Zr at the coincidence interface of Cu(111) with Ti(0001), most stable site, one solute atom per 0.66 nm², matched at 4:3 surface cells, rotated by 30°, Ti strained by -0.6% and -0.6% by r2SCAN (remark: an idealized interface, with no sites tried inside the Ti) -> solute-to-nearest-Cu distance for the Zr solute 2.60 Å, solute-to-nearest-Ti distance for the Zr solute 2.66 Å, Hirshfeld magnetic moment of the Zr solute 0.00 Bohr magnetons, Zr solute Voronoi volume 14.4 Å^3